DFT results

Within r²SCAN with HSE06 band edges, a chromium atom occupying an aluminum lattice site in GaAl3P4 (space group P-43m) (an ordered alloy, in the growth that favours it most, with chemical potentials relative to the elements of -1.01 eV for Cr and -1.35 eV for Al) (remark: the defect may not keep this charge in a larger cell; not checked against measurements) is found to have a formation energy at the VBM for charge state +2 of 1.66 eV.
A lanthanum atom occupying a gallium lattice site in Ga3AlP4 (space group P-43m) (an ordered alloy, in the growth that favours it most, with chemical potentials relative to the elements of -2.62 eV for La and -0.05 eV for Ga) was studied in r²SCAN with HSE06 band edges (remark: not converged with the cell's size; the defect may not keep this charge in a larger cell; not checked against measurements), where its formation energy at the VBM for charge state +2 equals 3.65 eV and its formation energy at the VBM for charge state -1 equals 5.51 eV.
Within r²SCAN+rVV10 with HSE06 band edges, C on Ge's site in Ge4SeS3 (space group P-1) (an ordered alloy, on the 2i site with 2 S + 1 Se neighbours at a mean 2.47 Å, in the growth that favours it most, with chemical potentials relative to the elements of 0 eV for C and 0 eV for Ge) (remark: not checked against measurements) is found to have a formation energy at the VBM for charge state +2 of 2.96 eV, a formation energy at the VBM for charge state +1 of 3.22 eV, a formation energy at the VBM for charge state 0 of 3.95 eV, a formation energy at the VBM for charge state -1 of 4.89 eV, a formation energy at the VBM for charge state -2 of 6.14 eV and a defect formation energy at mid-gap of 3.95 eV.
A platinum interstitial defect in Mg3CdTe4 (space group P-43m) (an ordered alloy, with chemical potentials relative to the elements of 0 eV for Pt) was studied in r²SCAN+rVV10 with HSE06 band edges (remark: a lower state may be missing; not checked against measurements), where its formation energy at the VBM for charge state +2 equals 0.53 eV, its formation energy at the VBM for charge state +1 equals 0.59 eV, its formation energy at the VBM for charge state 0 equals 1.31 eV, its formation energy at the VBM for charge state -1 equals 3.96 eV, its formation energy at the VBM for charge state -2 equals 6.63 eV and its defect formation energy at mid-gap equals 1.31 eV.